Computed values

Calculations on the reaction O-H* + HfCl4 → O-HfCl3* + HCl (first ligand exchange) on hydroxylated monoclinic ZrO2(-111) surface with a bridging OH density of 4.5 nm⁻² (1.33 nm² cell) with r2SCAN+rVV10 yield a d_Hf-O (new bond, final state) of 2.00 Å.

With PBEsol on rescaled r2SCAN geometries, we obtain for a free-standing 1.73 nm thick (111) film of NiAl (nickel monoaluminide) (space group Pm-3m, no. 221) (21 atomic layers, both faces Al-terminated) (remark: not checked against measurements) a per-atom excess energy E_exc vs. bulk (0 K, extra atoms vs. Al metal) of 0.141 eV atom⁻¹ and an excess energy per unit nominal surface area at 0 K with metallic aluminum as the reference for surplus atoms of 1.67 J/m^2.

With r2SCAN meta-GGA, we obtain for a Zn atom (bonded to 5 O; 2.87 Å from the defect) at an O vacancy holding two H (charge 0; as two H on metals; the missing O was bonded to 2 Ga and 1 Zn; nearest metals Zn at 1.8 Å, Ga at 2.0 Å, Ga at 2.2 Å, In at 3.6 Å and Zn at 3.7 Å) in a-InGaZnO4 (cooling rate 270 K/ps) (remark: such values missed their lab check; a learned potential made the glass; includes a lasting rearrangement of the glass) a ⁶⁷Zn quadrupole coupling constant (C_Q) of 15.5 MHz and a ηQ of 0.52.

Calculations on HfCl4 adsorbed on a full inhibitor layer of butylphosphonic acid (bound by BuPO3H2 → PC4H10O3* + ½ H2; 5.7 per nm²) on Ru (0001), bare (1.57 nm² cell) with transition-state theory on optB88-vdW//r2SCAN+rVV10 (remark: not checked against measurements; the reference layer relaxed to a lower form; with estimated vibrations) yield an activation energy of non-dissociative desorption at 250 °C (Arrhenius) of 0.57 eV, a base-10 logarithm of the rate constant for desorption of the intact molecule in s⁻¹ at 150 °C of 9.7, a base-10 logarithm of the rate constant for desorption of the intact molecule in s⁻¹ at 250 °C of 11.0 and a base-10 logarithm of the rate constant for desorption of the intact molecule in s⁻¹ at 350 °C of 11.9.

Calculations on W on In's site in bixbyite In2O3 (space group Ia-3) (charge +3, on the In site with 6 O at 2.13 to 2.23 Å, atom: In with 6 O at 2.13 to 2.40 Å, 3.4 Å from the defect) with HSE06 ΔSCF on r2SCAN geometries (remark: such values missed their lab check, which had only other elements) yield an In 3d binding energy shift with respect to the corresponding site in the pristine bulk of 1.26 eV and an In 3d core-level shift with respect to the site-averaged pristine bulk value of 1.21 eV.

Calculations on a Br atom (bonded to Al of the surface) of reacted SiBr4 (split into Br3Si (on Al and O) and Br (on Al)) on clean α-Al2O3(0001) (coverage 0.73 per nm²) with PBEsol ΔSCF on r2SCAN+rVV10 geometries (remark: not checked against measurements; other products may be lower) yield a Br 3d5/2 binding energy shift relative to Br bonded to Si in gas-phase SiBr4 of -3.32 eV.

Calculations on the reaction CH2OH* → CH2* + OH* on Rh(211) with harmonic transition-state theory on rev-vdW-DF2 (remark: this method missed its lab check on barriers) yield a base-10 logarithm of the forward reaction rate constant in s⁻¹ at 200 °C of 5.7, a base-10 logarithm of the forward reaction rate constant in s⁻¹ at 300 °C of 7.1, a base-10 logarithm of the forward reaction rate constant in s⁻¹ at 400 °C of 8.2 and a common logarithm of the rate constant of the back reaction in s⁻¹ per site, at 300 °C and unit coverages of 0.6.

With ωB97M-V//ωB97X-D3(BJ), we obtain for the gas-phase dissociative ionization e⁻ + NbCl4(SMe) → NbCl3(SMe) + Cl⁺ + 2 e⁻ (remark: not checked against measurements) a 0 K thermochemical threshold energy of 15.78 eV.

Calculations on the band of the symmetric C-H stretch of CH3 bonded to Si (3 modes per cell) at the reacting site after the step SiMe3Cl → SiMe3* + Cl* on pristine Si(100) in the p(2×2) asymmetric-dimer structure (1.2 nm² cell) with r2SCAN+rVV10 (remark: the product may have lower forms) yield a lowest harmonic frequency in the band of 2996 cm-1 and a max. harmonic freq. in the band of 3008 cm-1.

With ωB97M-V/SMD//B3LYP-D4, we obtain for the intermediate in the aqueous cleavage of the Si-Si bond of SiH(SiH3)2-SiH3 (a cluster model of silicon) by water (helped by H3PO4) (3 further explicit waters, etchant at 1 mol/L, associative path; at this point: adduct) a bond order (Wiberg) of the Si–Si linkage to the departing fragment of 0.75, a partial charge on the central Si from IAO population analysis of 0.34 e, a partial charge on the leaving silicon from intrinsic atomic orbital analysis of 0.15 e and a Wiberg bond index (WBI) for the new Si-O bond of 0.33.

Calculations on AlMe3 adsorbed on hydroxylated monoclinic HfO2(-111), with 2.3 terminal OH and 2.3 bridging OH per nm² (coverage 0.76 per nm², intact) with rev-vdW-DF2//r2SCAN+rVV10 (remark: not checked against measurements) yield an adsorption energy with respect to half a free trimethylaluminium dimer of -1.21 eV.

With HSE06 (partly with r2SCAN force constants) + T-matrix and Boltzmann transport, we obtain for S on N's site in β-Si3N4 (space group P63/m) (2c (on the threefold axis) N site, charge +1, no free-carrier scattering, 1e20 defects/cm³, averaged over directions) (remark: the same calculation in r2SCAN missed its lab check on dopants that give free carriers; the defect's scattering is probably a little low; this method makes the pure crystal's conductivity far too high) a lattice thermal conductivity κL at 300 K including only the force-constant perturbation of the defect of 142 W/m-K.

Calculations on an O atom (neighbours Ga at 1.90 Å (which has 5 O), In at 2.09 Å (6 O), In at 2.14 Å (6 O)) in a-In–Ga–Zn–O with cation ratio In:Ga:Zn = 5:1:3 (defect-free, quenched sample 3, 1 eV broadening, energy scale calibrated to ZnO's measured peak) with r2SCAN with half a core hole (remark: such values missed their lab check; a learned potential made the glass) yield a X-ray absorption onset E_onset at the O K edge (0.25 Mb criterion) of 531.69 eV, a center of gravity of the O K-edge absorption from 528 to 548 eV of 538.64 eV, an energy of the 1st of 2 peaks in the oxygen K-edge X-ray absorption spectrum of 535.3 eV and an O K-edge NEXAFS peak energy (2nd peak out of 2) of 539.7 eV.

Calculations on the band of the symmetric Ga-C stretch of CH3 bonded to Ga (mixed with the motion of the slab's own bonds; 2 modes per cell) at the reacting site after the step O-H* + GaMe3 → O-GaMe2* + CH4 on Q³ α-cristobalite SiO2(101) surface (4.9 SiOH nm⁻²) (1.6 nm² cell) with rev-vdW-DF2 (remark: not checked against measurements; the product may have lower forms; less sure, as it couples to atoms that were held) yield an IIR per cell (E ⊥ surface) of 13 km/mol.

With GGA-PBEsol, we obtain for tetragonal (P42/nmc) HfO2 with Si on 6.25% of the cation sites and Ce on 6.25% of the cation sites (stress-free, one quasi-random Hf28Si2Ce2O64 cell) (remark: not checked against measurements; the tetragonal cell is distorted, and is tetragonal only on average; the cell is held, and may deform if free) an average high-frequency dielectric constant ε∞ of 5.21.

Calculations on a surface Al atom (bonded to 8 Al, and to O of the adsorbate; level with the adsorbate-free surface's top heavy atom; one of 2 alike) beside the adsorbed product of the step MoO2Cl2 → MoOCl2* + O* on bare (111)-oriented aluminum surface (coverage 0.91 per nm²) with PBEsol ΔSCF on r2SCAN+rVV10 geometries (remark: its lab check passed, but had no case like this; the product may have lower forms) yield an EB(Al 2p3/2) (EF = 0, calibrated to one experimental line) of 73.10 eV and an Al 2p3/2 relative binding energy (substrate line set to zero) of 0.46 eV.